Simulation summary

Mn2Fe5Zn (I4/mmm) was studied in r²SCAN (remark: doubtful: it relaxed to a cell whose proportions differ from the given one's by over 8%), where its elastic tensor component C13 equals 119.1 GPa, its elastic tensor component C33 equals 143.9 GPa, its elastic tensor component C44 equals 123.4 GPa, its maximum site-projected spin moment equals 3.540 Bohr magnetons, its Poisson's ratio νH in the Hill approximation equals 0.309 and its longitudinal wave speed cL in a polycrystal equals 5.272 km s⁻¹. Mn2Ti2CSi2 (I4/mmm) (on the lattice of Mn2Zr2CSi2) was studied in PBEsol, where its elastic tensor component C13 equals 31.53 GPa, its elastic tensor component C33 equals 199.0 GPa, its elastic tensor component C44 equals 53.96 GPa, its maximum site-projected spin moment equals 0.995 Bohr magnetons, its Poisson's ratio νH in the Hill approximation equals 0.222 and its longitudinal wave speed cL in a polycrystal equals 6.816 km s⁻¹. Within r²SCAN, PtPd2Al (P4/mmm) (with the lattice vectors of PtPd2In) is found to have an elastic tensor component C13 of 102.2 GPa, an elastic tensor component C33 of 161.5 GPa, an elastic tensor component C44 of 65.93 GPa, a Poisson's ratio νH in the Hill approximation of 0.331, a longitudinal wave speed cL in a polycrystal of 3.978 km s⁻¹ and an aggregate shear-wave velocity VS of 2.000 km s⁻¹. BeGeN2 (I-42d) was studied in r²SCAN, where its elastic tensor component C13 equals 140.3 GPa, its elastic tensor component C33 equals 358.1 GPa, its elastic tensor component C44 equals 204.5 GPa, its Poisson's ratio νH in the Hill approximation equals 0.203, its longitudinal wave speed cL in a polycrystal equals 9.136 km s⁻¹ and its aggregate shear-wave velocity VS equals 5.576 km s⁻¹. Within r²SCAN, Mg2Fe3Ga (R-3m) is found to have an elastic tensor component C13 of 52.34 GPa, an elastic tensor component C33 of 180.7 GPa, an elastic tensor component C44 of 57.73 GPa, a maximum site-projected spin moment of 2.709 Bohr magnetons, a Poisson's ratio νH in the Hill approximation of 0.273 and a longitudinal wave speed cL in a polycrystal of 5.565 km s⁻¹. Sr2NiO3F (P4/nmm) was studied in r²SCAN, where its elastic tensor component C13 equals 73.61 GPa, its elastic tensor component C33 equals 178.0 GPa, its elastic tensor component C44 equals 46.96 GPa, its maximum site-projected spin moment equals 0.879 Bohr magnetons, its Poisson's ratio νH in the Hill approximation equals 0.286 and its longitudinal wave speed cL in a polycrystal equals 5.927 km s⁻¹. CdZn5S4Te2 (R3) was studied in r²SCAN, where its elastic tensor component C13 equals 37.19 GPa, its elastic tensor component C33 equals 123.5 GPa, its elastic tensor component C44 equals 23.10 GPa, its Poisson's ratio νH in the Hill approximation equals 0.308, its longitudinal wave speed cL in a polycrystal equals 4.554 km s⁻¹ and its aggregate shear-wave velocity VS equals 2.400 km s⁻¹. CuAl3As2Te2 (P-4m2) was studied in PBEsol, where its elastic tensor component C13 equals 50.69 GPa, its elastic tensor component C33 equals 91.39 GPa, its elastic tensor component C44 equals 39.64 GPa, its Poisson's ratio νH in the Hill approximation equals 0.294, its longitudinal wave speed cL in a polycrystal equals 4.806 km s⁻¹ and its aggregate shear-wave velocity VS equals 2.595 km s⁻¹.